Simulation summary

Q: What does r²SCAN+rVV10 give for Te6 Tl2 U1 Y2 in C2/m?
A: The density of states effective mass for electrons is 6.4 m_0, the electron effective density of states (Nc) at room temperature is 4e+20 per cm³, the spacing of the two lowest conduction bands in the spin channel of the CBM is 0.00 eV, the mh is 1.8 m_0, the hole DOS mass mdh is 1.6 m_0 and the effective density of states at the valence band edge at room temperature is 5e+19 per cm³.